DFT results

Cu7Ge (space group Fm-3m) | r2SCAN | lattice vibrational free energy at 50 K 29 meV atom⁻¹ | lattice vibrational free energy at 100 K 26 meV atom⁻¹ | lattice vibrational free energy at 200 K 7 meV atom⁻¹ | lattice vibrational free energy at 298 K -23 meV atom⁻¹ | lattice vibrational free energy at 600 K -157 meV atom⁻¹ | lattice vibrational free energy at 1000 K -395 meV atom⁻¹